| Formula | System | Theory | Remark | Result |
|---|---|---|---|---|
| P substituted for Si at the coincidence interface of bilayer graphene on Pnma NiSi(010) | 1 solute atom/1.13 nm², supercell matching 4:21 surface cells, rotation θ = 12.6°, ε(graphene) = 2.4%, 1% | RPBE+D4 | not checked against measurements; an idealized interface, with no sites tried inside the graphene | lowest segregation energy, referenced to a substitutional site in bulk NiSi (negative values favour segregation) -0.68 eV |
| Sn substituting for Ni at the (011) twin boundary in MnP-type NiSi | substituting for Ni 3.1 Å from the boundary plane, one solute atom per 0.66 nm² | r2SCAN | not checked against measurements | segregation energy from substitutional solution in the NiSi bulk (negative when the solute is bound) -0.19 eV |